We ran r2SCAN+rVV10 on Cs3LiTh2Se6 in C2/m and found that its mean Bader charge (Cs) is 0.77 e, its mean Bader charge (Li) is 0.92 e, its mean Bader charge (Th) is 2.26 e and its mean Bader charge (Se) is -1.29 e. We ran r2SCAN meta-GGA on GdCuGa3 in #107 and found that its mean Bader charge (Gd) is 1.54 e, its mean Bader charge (Cu) is -0.63 e and its mean Bader charge (Ga) is -0.30 e. When Ca2Ni3Zn in #194 is calculated with r2SCAN meta-GGA, the mean Bader charge (Ca) is 1.25 e, the mean Bader charge (Ni) is -0.73 e and the mean Bader charge (Zn) is -0.31 e. When La5Al9 in #166 is calculated with r2SCAN meta-GGA, the mean Bader charge (La) is 1.10 e and the mean Bader charge (Al) is -0.61 e. When InAlSn in #216 is calculated with r2SCAN meta-GGA, the mean Bader charge (In) is -0.07 e, the mean Bader charge (Al) is 0.56 e and the mean Bader charge (Sn) is -0.49 e. We ran r2SCAN+rVV10 on Rb3PaNp2Te6 in #12 and found that its mean Bader charge (Rb) is 0.77 e, its mean Bader charge (Pa) is 1.84 e, its mean Bader charge (Np) is 1.64 e and its mean Bader charge (Te) is -1.24 e. We ran r2SCAN meta-GGA on Sr2AuIn2 in #12 and found that its mean Bader charge (Sr) is 1.34 e, its mean Bader charge (Au) is -1.37 e and its mean Bader charge (In) is -0.66 e. We ran r2SCAN+rVV10 on CsRbHfTe3 in C2/c and found that its mean Bader charge (Cs) is 0.78 e, its mean Bader charge (Rb) is 0.79 e, its mean Bader charge (Hf) is 1.82 e and its mean Bader charge (Te) is -1.13 e. We ran r2SCAN meta-GGA on Pd4Cu3In in #139 and found that its mean Bader charge (Pd) is -0.36 e, its mean Bader charge (Cu) is 0.21 e and its mean Bader charge (In) is 0.78 e. When LaPd2AlSn in P4/nmm is calculated with r2SCAN meta-GGA, the mean Bader charge (La) is 1.61 e, the mean Bader charge (Pd) is -1.58 e, the mean Bader charge (Al) is 1.50 e and the mean Bader charge (Sn) is 0.06 e. We ran r2SCAN meta-GGA on Pd3CuAu4 in C2/m and found that its mean Bader charge (Pd) is 0.04 e, its mean Bader charge (Cu) is 0.41 e and its mean Bader charge (Au) is -0.13 e. We ran r2SCAN meta-GGA on Ag8AuF6 in P-3 and found that its mean Bader charge (Ag) is 0.56 e, its mean Bader charge (Au) is -0.14 e and its mean Bader charge (F) is -0.73 e.